{"formula": "Au4PdSc (010)", "sg": "No. 12", "case": "t_film = 12.9 Å", "xc": "DFT-PBEsol", "work function [eV]": 4.92}
{"formula": "Zr2CrN3", "sg": "Immm", "case": "(010) surface, 9.0 Å film", "xc": "DFT-r2SCAN", "work function [eV]": 2.37}
{"formula": "PdBiSe", "sg": "P213", "case": "(001) surface, 9.6 Å film", "xc": "r²SCAN+SOC", "work function [eV]": 4.54}
{"formula": "MnTiSb (010)", "sg": "No. 62", "case": "t_film = 7.6 Å", "xc": "DFT (LDA)", "remark": "doubtful", "work function [eV]": 4.11}
{"formula": "HfAuN", "sg": "Pmmn", "case": "(010) surface, 10.1 Å film", "xc": "DFT-r2SCAN", "work function [eV]": 3.99}
{"formula": "InZnMg (11-20)", "sg": "No. 187", "case": "t_film = 11.6 Å", "xc": "DFT-PBEsol", "work function [eV]": 4.13}
{"formula": "Y2PtSi", "sg": "P21/m", "case": "(001) surface, 14.6 Å film", "xc": "DFT-HSE06", "work function [eV]": 2.28}
{"formula": "RuNb7 (100)", "sg": "No. 139", "case": "t_film = 11.4 Å", "xc": "DFT-HSE06", "work function [eV]": 4.52}
{"formula": "WV2Si6 (001)", "sg": "No. 21", "case": "t_film = 12.7 Å", "xc": "r²SCAN+SOC", "work function [eV]": 4.12}
{"formula": "SnWS2Se2", "sg": "No. 8", "case": "atomically thin sheet, 1 monolayer", "xc": "rVV10", "remark": "doubtful", "work function [eV]": 5.67}
{"formula": "Cu3Ag (001)", "sg": "No. 74", "case": "t_film = 14.8 Å", "xc": "r²SCAN+D3(BJ)-ATM+SOC", "work function [eV]": 4.48}
{"formula": "Sn2In3NiY3 (10-10)", "sg": "No. 189", "case": "t_film = 19.5 Å", "xc": "DFT-r2SCAN", "work function [eV]": 3.50}